Within r²SCAN+rVV10 with HSE06 band edges, an orthorhombic Pd2B(010) contact to perovskite YScO3(001) (remark: this method failed a lab check: a barrier's change between two metals on one substrate) is found to have an electron barrier of 3.60 eV and a hole barrier of 2.70 eV.
Within r²SCAN with HSE06 band edges, Ta3B4 on 3C-SiC(110) (remark: this method failed its lab check) is found to have an electron barrier of 0.47 eV and a hole barrier of 1.75 eV.
Within r²SCAN+rVV10 with HSE06 band edges, NiAl(110) on CaO(001) is found to have an electron barrier of 2.18 eV.
Sb(0001) on diamond-structured C(110) was studied in r²SCAN+rVV10 with HSE06 band edges, where its electron barrier equals 3.96 eV.
Within r²SCAN with HSE06 band edges, MoNi4/ZnO(10-10) (remark: this method failed its lab check) is found to have an electron barrier of -0.05 eV and a hole barrier of 2.55 eV.
NbCr2/α-Ga2O3(0001) was studied in r²SCAN with HSE06 band edges (remark: this method failed its lab check), where its electron barrier equals 0.39 eV and its hole barrier equals 4.24 eV.
Within r²SCAN with HSE06 band edges, Au3In/ZnTe(001) (remark: this method failed its lab check) is found to have an electron barrier of 1.24 eV and a hole barrier of 0.72 eV.
Within r²SCAN+rVV10 with HSE06 band edges, AgMg(110) on corundum-structured Ga2O3(11−20) is found to have an electron barrier of 0.51 eV.
Within r²SCAN with HSE06 band edges, Sb/BeTe(110) (remark: this method failed a lab check: a barrier's change between two contacts on one III–V crystal; this method failed a lab check: a barrier's change between two nitrides or other such compounds on Si or Ge) is found to have an electron barrier of 1.73 eV and a hole barrier of 0.68 eV.
Ni2Ge on O-terminated diamond(001) was studied in r²SCAN with HSE06 band edges (remark: this method failed its lab check), where its electron barrier equals 3.00 eV and its hole barrier equals 2.29 eV.
Er3Si5/GaP(110) was studied in r²SCAN with HSE06 band edges (remark: this method failed a lab check: a barrier's change between two contacts on one III–V crystal; this method failed a lab check: a barrier's change between two nitrides or other such compounds on Si or Ge; 4f levels left out), where its electron barrier equals 1.12 eV and its hole barrier equals 1.12 eV.
Within r²SCAN with hybrid band edges, amorphous Ga0.9Zr0.1O1.55 on GaN (remark: a learned potential made the glass; this method failed a lab check: barrier for electrons) is found to have an electron barrier of 0.414 eV.
an orthorhombic LaRh(010) contact to chalcopyrite MgGeP2(110) was studied in r²SCAN+rVV10 with HSE06 band edges (remark: this method failed a lab check: a barrier's change between two metals on one substrate), where its electron barrier equals 0.84 eV and its hole barrier equals 1.25 eV.
ZrN/InAlP2(001) was studied in r²SCAN with HSE06 band edges (remark: this method failed a lab check: a barrier's change between two contacts on one III–V crystal; this method failed a lab check: a barrier's change between two nitrides or other such compounds on Si or Ge), where its electron barrier equals 0.96 eV and its hole barrier equals 1.27 eV.
Pm-3m MgAu(111) on C2221 BaNb2O6(021) was studied in r²SCAN+rVV10 with HSE06 band edges (remark: this method failed a lab check: a barrier's change between two metals on one substrate), where its electron barrier equals 0.25 eV and its hole barrier equals 4.09 eV.
Within r²SCAN+rVV10 with HSE06 band edges, a tetragonal Mo3B2(100) contact to rhombohedral YOF(01-12) (remark: this method failed a lab check: a barrier's change between two metals on one substrate) is found to have an electron barrier of 2.16 eV and a hole barrier of 4.50 eV.
Within r²SCAN+rVV10 with HSE06 band edges, a monoclinic MoO2(010) contact to rhombohedral Al2O3(0001) (remark: this method failed a lab check: a barrier's change between two metals on one substrate) is found to have an electron barrier of 6.60 eV and a hole barrier of 1.59 eV.
Within r²SCAN+rVV10 with HSE06 band edges, a hexagonal Tb(10-10) contact to cubic CdS(110) (remark: this method failed a lab check: a barrier's change between two metals on one substrate; 4f levels left out) is found to have an electron barrier of -0.19 eV and a hole barrier of 2.30 eV.
Within r²SCAN with HSE06 band edges, Y5Ge3/3C-SiC(110) (remark: this method failed its lab check) is found to have an electron barrier of 0.51 eV and a hole barrier of 1.71 eV.
Within r²SCAN+rVV10 with HSE06 band edges, an orthorhombic CrB(111) contact to rhombohedral NaTmS2(0001) (remark: this method failed a lab check: a barrier's change between two metals on one substrate; 4f levels left out) is found to have an electron barrier of 2.81 eV and a hole barrier of 0.35 eV.
a face-centered cubic Ag(111) contact to trigonal Te(10-10) was studied in r²SCAN+rVV10 with HSE06 band edges (remark: this method failed a lab check: a barrier's change between two metals on one substrate), where its electron barrier equals 0.13 eV and its hole barrier equals 0.28 eV.
GaN covered by amorphous Zr0.4Ti0.6O2 was studied in r²SCAN with hybrid band edges (remark: a learned potential made the glass; this method failed a lab check: barrier for electrons), where its electron barrier equals 0.76 eV.
Within r²SCAN with HSE06 band edges, Cr3Si on InGaP2(110) (remark: this method failed a lab check: a barrier's change between two contacts on one III–V crystal; this method failed a lab check: a barrier's change between two nitrides or other such compounds on Si or Ge) is found to have an electron barrier of 0.65 eV and a hole barrier of 1.08 eV.
Within r²SCAN+rVV10 with HSE06 band edges, a fluorite-type PtIn2(111) contact to GaSe(0001) [P63/mmc] (remark: this method failed a lab check: a barrier's change between two metals on one substrate) is found to have an electron barrier of 0.41 eV and a hole barrier of 1.38 eV.
Within r²SCAN with HSE06 band edges, Hf2Au/BeTe(001) (remark: this method failed its lab check) is found to have an electron barrier of 1.83 eV and a hole barrier of 0.57 eV.
Within r²SCAN+rVV10 with HSE06 band edges, the ZrSiS–1L-SnS2 interface (remark: this method failed a lab check: a barrier's change between two contacts, against spectra) is found to have an electron barrier of 0.278 eV and a hole barrier of 2.185 eV.
Within r²SCAN with HSE06 band edges, CuGa2 on c-BN(001) (remark: this method failed its lab check) is found to have an electron barrier of 2.87 eV and a hole barrier of 2.91 eV.
a rhombohedral Sb(0001) contact to orthorhombic Ba2ZnSb2(010) was studied in r²SCAN+rVV10 with HSE06 band edges (remark: this method failed a lab check: a barrier's change between two metals on one substrate), where its electron barrier equals 0.45 eV and its hole barrier equals 0.17 eV.
Within r²SCAN+rVV10 with HSE06 band edges, a cubic CoSi2(110) contact to orthorhombic Sr2Si(100) (remark: this method failed a lab check: a barrier's change between two metals on one substrate) is found to have an electron barrier of 0.60 eV and a hole barrier of 0.19 eV.
VAu2 on 6H-SiC(000-1) was studied in r²SCAN with HSE06 band edges (remark: this method failed its lab check), where its electron barrier equals 0.68 eV and its hole barrier equals 2.23 eV.
Within r²SCAN with HSE06 band edges, TiAl3/3C-SiC(100) (remark: this method failed its lab check) is found to have an electron barrier of 0.40 eV and a hole barrier of 1.82 eV.
Within r²SCAN with HSE06 band edges, RhSi/Si(100), with As segregation (remark: this method failed its lab check) is found to have an electron barrier of 0.48 eV and a hole barrier of 0.64 eV.